Simulation summary

compound  case  functional  remark  ballistic conductance per area (across the (001) plane) [×10¹⁵ S/m²]  ballistic conductance per area (across the (110) plane) [×10¹⁵ S/m²]  ballistic conductance per area (across the (111) plane) [×10¹⁵ S/m²]
L21 Ni2CuSn  r2SCAN structure  r2SCAN  the lattice has imaginary phonons at 295 K in one or more functionals  1.07  1.04  1.07